NaCd4As3 (R-3m), (11-20) surface, 4.4 Å film | r2SCAN | γ_surf: 0.51 J/m2
IrAg2CuAl4 (P3m1), Ni substituting for Ir, 1 in 4 | SG4 | electronic DOS in a window of about ±0.4 eV centered on the Fermi energy: 0.234 states/eV per atom
hexagonal MoWTa2P4 (P-6m2, #187), zirconium at the tantalum position (Zr_Ta), substitution level 1/8 | HISS | electronic DOS in a window of about ±0.4 eV centered on the Fermi energy: 0.324 states/eV per atom
AlZr3C2 MAX phase (P63/mmc, #194), yttrium at the zirconium position (Y_Zr) (6-fold site), substitution level 1/18 | HSE06 | electronic DOS in a window of about ±0.4 eV centered on the Fermi energy: 0.231 states/eV per atom
Ag2Al2SSe3 (C2) | r2SCAN | volume per atom: 23.6 Å^3/atom
monoclinic Ga3In2N3As2 (Cm, #8) | PBEsol | B0: 105 GPa
tetragonal Cd3Ce (I4/mmm, #139) | HSE06 | net spin moment: 0.27 μ_B/atom
monoclinic Sn6CuAu3Pd2 (C2/m, #12), (110) surface, film 4.1 angstroms in thickness | r2SCAN | γ_surf: 0.71 J/m2
PtNi2Al3 (P-3m1) | r2SCAN | volume per atom: 12.7 Å^3/atom
tetragonal Ta2TiHfGe2 (I4mm, #107), (100) surface, film 7.6 angstroms in thickness | r2SCAN | γ_surf: 2.40 J/m2
ZrSe2I2, hafnium at the zirconium position (Hf_Zr) in a sheet, with 16.7% hafnium | HSE06 (remark: doubtful) | change in the in-plane area per atom: -0.140 %
trigonal Zr2SeTe3 (P-3m1, #164), two-dimensional structure, thickness of 3 layers | LDA | electronic DOS in a window of about ±0.2 eV centered on the Fermi energy: 0.222 states/eV per atom
PtCu2Ni4 (P-1) | HSE06 | theoretical E_gap: 0.00 eV
monoclinic Ni8Pt2Fe (C2/m, #12), (100) surface, film 18.5 angstroms in thickness | HSE06 (remark: doubtful: the cells may be in different spin or electronic states, so their differences needn't come from the stated change) | electronic DOS in a window of about ±0.2 eV centered on the Fermi energy: 0.252 states/eV per atom | spin polarization P close to the Fermi level: -10.42 % | largest on-site spin moment: 3.451 μB
monoclinic Sn2Au2Sr (P21/m, #11) | rev-vdW-DF2 (remark: doubtful) | electronic DOS in a window of about ±0.2 eV centered on the Fermi energy: 0.444 states/eV per atom
rhombohedral InCdSbTe (R3m, #160) | HISS+SOC | theoretical largest energy gap near the Fermi level: 0.837 eV | theoretical HOMO-LUMO gap: 0.837 eV